With DFT (r2SCAN), we obtain for Ba8Ni2Au (C2/m, #12) a mean Bader effective charge QB of Ba of 0.64 e, a mean Bader effective charge QB of Ni of -1.63 e and a mean Bader effective charge QB of Au of -1.82 e. With DFT (r2SCAN), we obtain for BaAg6Zn6 (Immm, #71) a mean Bader effective charge QB of Ba of 1.21 e, a mean Bader effective charge QB of Ag of -0.24 e and a mean Bader effective charge QB of Zn of 0.04 e. With DFT (r2SCAN), we obtain for BaYAg2 (P4/mmm, #123) a mean Bader effective charge QB of Ba of 1.07 e, a mean Bader effective charge QB of Y of 1.61 e and a mean Bader effective charge QB of Ag of -1.34 e. Calculations on H2SO5 (Pbca, #61) with r2SCAN+rVV10 yield a mean Bader effective charge QB of H of 0.67 e, a mean Bader effective charge QB of S of 3.96 e and a mean Bader effective charge QB of O of -1.06 e. With r2SCAN+U, we obtain for Na2TiVO5 (Cmc21, #36) a mean Bader effective charge QB of Na of 0.88 e, a mean Bader effective charge QB of Ti of 2.33 e, a mean Bader effective charge QB of V of 2.12 e and a mean Bader effective charge QB of O of -1.24 e. With r2SCAN+U, we obtain for Ba2BiCu4O8 (Cmmm, #65) a mean Bader effective charge QB of Ba of 1.58 e, a mean Bader effective charge QB of Bi of 1.94 e, a mean Bader effective charge QB of Cu of 1.11 e and a mean Bader effective charge QB of O of -1.19 e. Calculations on C7H12O2 (P21, #4) with r2SCAN+rVV10 yield a mean Bader effective charge QB of C of 0.29 e, a mean Bader effective charge QB of H of 0.03 e and a mean Bader effective charge QB of O of -1.20 e. With DFT (r2SCAN), we obtain for La2Pt3Zn5 (Ibam, #72) a mean Bader effective charge QB of La of 1.61 e, a mean Bader effective charge QB of Pt of -1.27 e and a mean Bader effective charge QB of Zn of 0.11 e. With r2SCAN+rVV10, we obtain for C10H10Cl4CuN2S (P-1, #2) a mean Bader effective charge QB of N of -1.35 e, a mean Bader effective charge QB of H of 0.22 e, a mean Bader effective charge QB of Cu of 0.96 e, a mean Bader effective charge QB of C of 0.19 e, a mean Bader effective charge QB of S of 0.27 e and a mean Bader effective charge QB of Cl of -0.65 e. Calculations on SrCu6As4 (I4/mmm, #139) with DFT (r2SCAN) yield a mean Bader effective charge QB of Sr of 1.40 e, a mean Bader effective charge QB of Cu of 0.23 e and a mean Bader effective charge QB of As of -0.69 e. Calculations on Hf2Zn2Ga (C2/m, #12) with DFT (r2SCAN) yield a mean Bader effective charge QB of Hf of 1.36 e, a mean Bader effective charge QB of Zn of -0.95 e and a mean Bader effective charge QB of Ga of -0.84 e. Calculations on Mg6Ag3Zn (P21/m, #11) with DFT (r2SCAN) yield a mean Bader effective charge QB of Mg of 1.44 e, a mean Bader effective charge QB of Ag of -2.16 e and a mean Bader effective charge QB of Zn of -2.15 e. Calculations on Y5RuGe2 (Pnma, #62) with DFT (r2SCAN) yield a mean Bader effective charge QB of Y of 1.44 e, a mean Bader effective charge QB of Ru of -2.74 e and a mean Bader effective charge QB of Ge of -2.23 e. With r2SCAN+rVV10, we obtain for C10H8N6Se2Zn (C2/c) a mean Bader effective charge QB of Zn of 1.32 e, a mean Bader effective charge QB of C of 0.37 e, a mean Bader effective charge QB of N of -0.99 e, a mean Bader effective charge QB of H of 0.12 e and a mean Bader effective charge QB of Se of 0.01 e. With DFT (r2SCAN), we obtain for Ba4TiRu3O12 (R-3m, #166) a mean Bader effective charge QB of Ba of 1.62 e, a mean Bader effective charge QB of Ti of 2.30 e, a mean Bader effective charge QB of Ru of 1.72 e and a mean Bader effective charge QB of O of -1.16 e. Calculations on MnPd4Au (Cmmm, #65) with DFT (r2SCAN) yield a mean Bader effective charge QB of Mn of 1.03 e, a mean Bader effective charge QB of Pd of -0.15 e and a mean Bader effective charge QB of Au of -0.45 e. Calculations on C19H16F4O (P-1, #2) with r2SCAN+rVV10 yield a mean Bader effective charge QB of C of 0.18 e, a mean Bader effective charge QB of H of 0.03 e, a mean Bader effective charge QB of O of -1.14 e and a mean Bader effective charge QB of F of -0.68 e. Calculations on RbSnGeTe3 (Cmcm, #63) with r2SCAN+rVV10 yield a mean Bader effective charge QB of Rb of 0.79 e, a mean Bader effective charge QB of Sn of 0.73 e, a mean Bader effective charge QB of Ge of 0.33 e and a mean Bader effective charge QB of Te of -0.62 e. With DFT (r2SCAN), we obtain for WO3 (P-421m, #113) a mean Bader effective charge QB of W of 3.19 e and a mean Bader effective charge QB of O of -1.06 e. With r2SCAN+rVV10, we obtain for SrCa3Se4 (P4/mmm, #123) a mean Bader effective charge QB of Sr of 1.48 e, a mean Bader effective charge QB of Ca of 1.51 e and a mean Bader effective charge QB of Se of -1.50 e. Calculations on ZrNiCuAl (F-43m, #216) with DFT (r2SCAN) yield a mean Bader effective charge QB of Zr of 1.49 e, a mean Bader effective charge QB of Ni of -1.43 e, a mean Bader effective charge QB of Cu of -1.04 e and a mean Bader effective charge QB of Al of 0.98 e. With DFT (r2SCAN), we obtain for V32N3 (P2/m, #10) a mean Bader effective charge QB of V of 0.17 e and a mean Bader effective charge QB of N of -1.78 e. With DFT (r2SCAN), we obtain for HfOsSi (Ima2, #46) a mean Bader effective charge QB of Hf of 1.71 e, a mean Bader effective charge QB of Os of -1.31 e and a mean Bader effective charge QB of Si of -0.40 e. Calculations on CsRb2PaO4 (C2/m, #12) with DFT (r2SCAN) yield a mean Bader effective charge QB of Cs of 0.81 e, a mean Bader effective charge QB of Rb of 0.82 e, a mean Bader effective charge QB of Pa of 2.84 e and a mean Bader effective charge QB of O of -1.32 e.